At the r2SCAN with a full core hole level, an O atom (of a hydroxyl; neighbours Zn at 1.97 Å (which has 4 O), Zn at 2.06 Å (4 O), Ga at 2.10 Å (5 O); H at 0.984 Å; 0.98 Å from the defect) at interstitial H (charge +1; as a hydroxyl; nearest metals Zn at 2.3 Å, Zn at 2.5 Å, Ga at 2.7 Å, Ga at 3.0 Å and In at 3.0 Å) in InGaZnO$_4$ quenched into the amorphous state at 270 K ps⁻¹ (remark: such values missed their lab check; a learned potential made the glass) shows a shift of the onset of the O K-edge absorption (relative to the same atom without the defect) of 2.15 eV and a shift of the centroid of the O K-edge absorption (relative to the same atom without the defect) of 0.32 eV.